Computed values

thermal ALD of Al3Ti on Al-terminated Al3Ti(110) from TiF4, then Al(CH3)2Cl, then H2, doses: 10 Pa for 2 s then 100 Pa for 10 s then 100 Pa for 10 s, with 5 s purges / a mean-field microkinetic model on r2SCAN+rVV10//rev-vdW-DF2 (worse than guessing on published processes) (remark: this model missed its lab check; saturation is unsure, as dense layers rebuild the surface; growth, with solid TiC favoured; the amount may depend on the film's assumed reach; the co-reactant alone keeps depositing its own metal) / net Al atom uptake per ALD cycle at 300 °C: 9.6 atoms/nm² / net Ti atom uptake per ALD cycle at 300 °C: 3.2 atoms/nm²
thermal ALD of NiAl on Al/Ni-terminated NiAl(110) from Ni(EtCp)2, then Al(N(CH3)2)3, then H2, doses: 10 Pa for 2 s then 100 Pa for 10 s then 100 Pa for 10 s, with 5 s purges / a mean-field microkinetic model on r2SCAN+rVV10//rev-vdW-DF2 (worse than guessing on published processes) (remark: this model missed its lab check; growth from the precursor alone may be false; the model has no sink for the precursor's carbon, so any that stays limits growth; the cycles deposit an excess of the co-reactant's metal, with solid AlN favoured) / net Al atom uptake per ALD cycle at 300 °C: 4.6 atoms/nm² / net Ni atom uptake per ALD cycle at 300 °C: 0.025 atoms/nm²